{"formula": "anion-substituted WZ Zn0.67Mg0.33O ([Se] = 2.08% of anions)", "case": "stress-free, Zn32Mg16O47Se SQS supercell, one configuration", "xc": "r2SCAN+rVV10", "mean in-plane Born effective charge of Se (plane normal to c) [e]": -1.29, "mean Z*_33 of Se (3 ∥ c) [e]": -1.46}